[DFT (LDA)] C20H12N4S4 (space group C2/c), at 1 GPa: calculated bandgap energy = 1.19 eV
[DFT-HSE06] Pb2CaB6O12 (space group R-3), (0001) biaxial strain, ε = -1.5%: calculated bandgap energy = 5.54 eV
[DFT-HSE06] sodium hexafluorotantalate (space group P42/mcm), +6.75% shear deformation between [001] and [110]: calculated bandgap energy = 8.46 eV
[DFT (LDA)] Ir4Ag3 (space group I4/mmm): calculated bandgap energy = 0.00 eV
[SCAN0] BaPtTeS6 (space group P-31c): calculated bandgap energy = 2.44 eV
[optPBE-vdW] Ru4PtNi (space group Cm), ordering with Cm symmetry, 50% of pairs unlike: calculated bandgap energy = 0.00 eV
[TM] CoNi2Se4 (space group C2/m), +1% biaxial strain in the (010) plane: calculated bandgap energy = 0.00 eV
[OFR2] Ni4In3Sn2Sb (space group P3m1), in the Pd4In3Sn2Sb lattice: calculated bandgap energy = 0.00 eV
[DFT-HSE06] Sr4Pb3O10 (space group I4/mmm), in the Sr4Sn3O10 lattice: calculated bandgap energy = 1.21 eV
[HSE06+D3(BJ)] tellurium dioxide (space group C2): calculated bandgap energy = 3.96 eV; vs measured: TeO2 (amorphous): optical gap = 3.79 eV (bulk glass)
[DFT-r2SCAN] HfZrSi2O8 (space group P422), in the HfZrTi2O8 lattice: calculated bandgap energy = 3.67 eV
[DFT-HSE06] NiCu7 (space group I4/mmm): calculated bandgap energy = 0.00 eV
[OFR2] Ti2V3Rh (space group R-3m): calculated bandgap energy = 0.00 eV
[optB88-vdW] W3Ti2Si2C7 (space group R3m), at 3 GPa: calculated bandgap energy = 0.00 eV
[SG4] xenon difluoride (space group I4/mmm): calculated bandgap energy = 3.10 eV
[DFT-r2SCAN] TaRuCoGa (space group F-43m), (111) biaxial strain, ε = +2%: calculated bandgap energy = 0.00 eV